TiNbHf2O8 in #111 (+0.8% uniaxial strain along [001]) was studied in PBE, where its net moment equals 0.08 μB/atom.
tin dioxide (SnO2) in #154 (on the lattice of TiO2) was studied in PBEsol, where its mean distance to the nearest neighbour equals 1.957 Å and its mean distance from the Sn site to its 4 nearest neighbours equals 1.959 Å.
AuO2 in Fd-3m was studied in PBEsol, where its energy of formation equals 0.25 eV/atom.
WTaC2 in #187 was studied in PBEsol, where its volume equals 12.4 Å³/atom.